[HSE06 hybrid DFT] oxygen monovacancy in the near-interface region of nitrogen-incorporated SiO2 on the 4H-SiC polar faces, in a-SiO2 at a distance of 5.4 Å from interface 2, where the 4H-SiC (000-1) C face meets nitrided SiO2, at a position bonded to 2 Si (remark: one site in one model; a metastable level; a lower state of another sort isn't counted; this method missed its lab check): Fermi level above the 4H-SiC VBM at which charge states +1 and 0 have equal formation energy = 0.46 eV, energy of the 4H-SiC CBM above the +1/0 transition level = 2.67 eV, (+1/0) charge transition level above the a-SiO2 VBM = 2.78 eV, conduction band minimum of amorphous SiO2 minus the (+1/0) charge transition level = 4.69 eV